First-principles data

Calculations on C5H11Cl2O3V (P-1) with DFT-HSE06 yield a calculated least direct gap of 3.54 eV and a calculated band gap with spin-orbit coupling of 3.54 eV.
Calculations on SrPd2Al3 (Cmcm) with DFT-r2SCAN yield a field gradient Vzz (Sr) of -4.25 ×10²¹ V/m², a field gradient's asymmetry (Sr) of 0.33, a quadrupole coupling size (Sr) of 31.4 MHz, a highest NQR line (Sr) of 5.18 MHz, a field gradient Vzz (Pd) of -6.30 ×10²¹ V/m² and a field gradient's asymmetry (Pd) of 0.34.
Calculations on CuNiSe4 (C2/m) with DFT-r2SCAN (remark: elastically unstable) yield a density of 6.55 g/cm³.
With DFT-r2SCAN, we obtain for Rh2Mg2Ge3 (C2/m) an interband ε2 (3 eV) of 13 and an interband ε2 (5 eV) of 9.3.
Calculations on RaYCuFeO5 (P4mm) with r²SCAN+U shifted to the HSE06 gap yield a refractive index at 589 nm (across c) of 2.46 and a refractive index at 589 nm (along c) of 2.06.
With r²SCAN+U, we obtain for Rb3SrPu2O9 (Cm) a calculated least direct gap of 1.20 eV and a calculated band gap with spin-orbit coupling of 0.92 eV.
With r²SCAN+rVV10, we obtain for C8H24As6BiN2RbS12 (R-3) a mean Bader charge (S) of -0.74 e.
With DFT-r2SCAN, we obtain for tau-MnAl (P4/mmm) a wavelength (dip in reflectance) of 400 nm and a reflectance (dip in reflectance) of 44 %.
With r²SCAN+rVV10, we obtain for C16H16N2O3S (P-1) a distance to the next valence band of 0.04 eV.
Calculations on CaPtZnGe2 (I-4m2) with DFT-r2SCAN yield a nearest neighbours (Ge–Ge) of 2.47 Å, a nearest neighbours (Pt–Ge) of 2.53 Å, a nearest neighbours (Zn–Ge) of 2.53 Å and a nearest neighbours (Ca–Ge) of 3.21 Å.
Calculations on CrCs3F7 (Pbam) with r²SCAN+U yield an elastic constant (C44) of 16.5 GPa, an elastic constant (C55) of 16.5 GPa and an elastic constant (C66) of 8.6 GPa.
Calculations on C5H4N2O5Sr (P2_1/c) with r²SCAN+rVV10 yield a nearest neighbours (O–H) of 0.98 Å, a nearest neighbours (N–H) of 1.03 Å, a nearest neighbours (C–H) of 1.08 Å, a nearest neighbours (C–O) of 1.25 Å, a nearest neighbours (N–N) of 1.33 Å and a nearest neighbours (C–N) of 1.35 Å.
With DFT-r2SCAN, we obtain for Ga3Rh2Sc3Ge (P-62m) a mean Bader basin volume (Sc) of 11.0 Å³, a mean Bader basin volume (Rh) of 24.1 Å³, a mean Bader basin volume (Ga) of 17.6 Å³ and a mean Bader basin volume (Ge) of 21.0 Å³.
Calculations on FrTlSe2O8 (R-3) with DFT-r2SCAN yield a formation energy of -0.97 eV/atom.
Calculations on Mg8RhAu2 (C2/m) with DFT-r2SCAN yield an elastic constant (C44) of 38.4 GPa, an elastic constant (C55) of 15.6 GPa, an elastic constant (C66) of 30.3 GPa, an elastic constant (C15) of -5.9 GPa, an elastic constant (C25) of -0.2 GPa and an elastic constant (C35) of 6.0 GPa.
With DFT-r2SCAN, we obtain for BiAgPd3 (P2_1/m) an absorption of a small sphere in water (400 to 700 nm) of 19 μm²/μm³ and an absorption of a small sphere in water (700 to 1350 nm) of 4.8 μm²/μm³.